- Li3PdGa2Al3 in P-62m: GGA-PBEsol density 4.232 g/cm³, mean NN distance 2.647 Å, lattice constant a 7.401 Å, lattice parameter c 2.875 Å, mean bond length between the Li site and its 11 nearest neighbours 2.821 Å
- PbMgSSe in R-3m: GGA-PBEsol me* 0.30 mₑ
- FeSnPb in Ima2: GGA-PBEsol net spin moment 0.61 μ_B/atom
- KMnCl3 in Pm-3m, at 1 GPa: DD-r²SCANH net spin moment 0.00 μ_B/atom
- Ag₂SnCl₆ in R3̄, -1% equibiaxial strain in (0001): mTASK (remark: doubtful) hole eff. mass (directional harmonic avg.) 2.893 mₑ
- NbCr4Al3 in P4/mmm: rVV10 lowest ω_opt(Γ) (< 0 if imaginary) 113.9 cm⁻¹
- Sc₃NiZn₂ in P3̄m1, with the lattice vectors of Sc₃PtZn₂: PBEsol+DMFT long-time d-shell moment in the paramagnet (maximum over sites) 0.095 Bohr magnetons, instantaneous d-shell moment (maximum over sites) 1.022 Bohr magnetons, quasiparticle mass renormalization 1.075
- Cu₃Li in Pm3̄m: DFT-LDA mean atomic volume 10.8 Å3/atom
- Ni₅Cu₃ in Cmmm: DFT-LDA electronic density of states near the Fermi level (within about 0.2 eV) 1.348 states/eV per atom, spin polarization near EF -39.29 %, largest local spin magnetic moment μ_spin 0.383 Bohr magnetons
- Au₂SiSe₃ in Cmc2₁, with the lattice vectors of Ag₂SiSe₃: B1WC calculated smallest valence-to-conduction band gap at the same k-point 2.383 eV
- SrSn₂Te₃ in P3̄m1: GGA-PBEsol formation energy per atom -0.72 eV atom⁻¹
- KMg3CdP3 in Pmm2: HSE06 hybrid DFT calculated energy band gap 1.74 eV
- As3N5 in C2/c, at 10 GPa: r2SCAN meta-GGA (remark: doubtful: the cell's symmetry or starting geometry may have kept it from a lower structure) me* 0.31 mₑ
- AgInSn in F4̄3m: MS-PBEl formation energy per atom -0.05 eV atom⁻¹
- δ-Gd₆UO₁₂: HSE06 hybrid DFT net spin moment 2.21 μ_B/atom
- InGa₆P₃As₄ in R3m, +3% equibiaxial strain in (0001): r2SCAN meta-GGA calculated smallest valence-to-conduction band gap at the same k-point 0.698 eV
- ordered PbS₀.₅Se₀.₅ in P3m1, with the lattice vectors of Hg₂SSe: r2SCAN meta-GGA mean NN distance 2.747 Å, mean bond length between the Pb site and its 4 nearest neighbours 2.892 Å
- Sc3BN4 in Imm2: PET-OMat-S (machine-learned potential) mean atomic volume 12.5 Å3/atom
- Rb₂Sn₂AsBi in P3m1, with the lattice vectors of Rb₂Sn₂SbBi: HSE06 hybrid DFT calculated energy band gap 0.33 eV
- URuGa₅ in P4/mmm: HSEsol (remark: not the ground state) electronic density of states near the Fermi level (within about 0.2 eV) 0.364 states/eV per atom, spin polarization near EF 5.34 %, largest local spin magnetic moment μ_spin 2.008 Bohr magnetons
- Al₅MoRh₄ in P4/mmm: PBEsol+DMFT long-time d-shell moment in the paramagnet (maximum over sites) 0.454 Bohr magnetons, instantaneous d-shell moment (maximum over sites) 1.809 Bohr magnetons, quasiparticle mass renormalization 1.250
- Hf₃Rh₂PtAl₃ in P6̄2m: SevenNet-0 (machine-learned potential) (remark: doubtful: it relaxed to a cell whose proportions differ from the given one's by over 8%) mean atomic volume 17.1 Å3/atom
- Ta₅Al₆ in Cmmm: r2SCAN meta-GGA mean atomic volume 16.4 Å3/atom
- MgLa₂ZrO₆ in R3̄, +1% equibiaxial strain in (0001): MACE-MPA-0 (machine-learned potential) energy difference ΔE with respect to the unstrained lattice 2.712 meV/atom, mean in-plane stress σ∥ (positive = tensile) 3.183 GPa